Calculated properties

When AuPdLa2 (P21/m, no. 11) is calculated with r2SCAN meta-GGA, the ΔE_f is -0.9 eV per atom.
When Ag on Pd(100) (strain +2%, substrate temperature 315 K, deposition rate 2 ML/s) is calculated with VASP (PBE), the E_diff (terrace) is 0.507 eV, the downward interlayer diffusion barrier is 0.491 eV, the log10 island density (cm^-2) is 12.94, the fraction of the seed layer still exposed at 1 ML is 17.8 % and the fraction of atoms intermixed into the seed by exchange is 0.0 %.
We ran VASP (PBE) on tin in silicon (001) strained by +3% and exposed to chlorine at Δμ = −0.1 eV and found that its surface energy σ is 0.425 J m-2, its threshold chemical potential for clearing is -0.901 eV, its distance to the nearest phase boundary is 0.78 eV and its E_seg is -0.106 eV.
When the (0001) surface of CdI (P-3m1, no. 164) is calculated with r²SCAN+rVV10, the specific surface energy is 0.1 J m-2.
We ran VASP (tuned hybrid, single points) on h⁺ in Al2O3 (corundum) at −3% and 0% strain and found that its self-localisation energy is 0.571 eV, its hopping barrier is 0.292 eV and its optical trap depth is 2.48 eV.
When TlCdAsS3 (Cmce) is calculated with r²SCAN+rVV10, the V/N is 25 Å³ per atom.
We ran r2SCAN meta-GGA on hP16-WB3 and found that its density is 9.81 g/cm³, its formation energy with respect to competing phases is 11 meV/atom, its cohesive energy of the solid is 6.94 eV per atom and its Fermi-level density of states is 0.06 per eV per atom.
We ran r²SCAN+rVV10 on the (001) surface of HgRu2Ba2As2 (P21/m, no. 11) and found that its workfunction is 3.3 eV.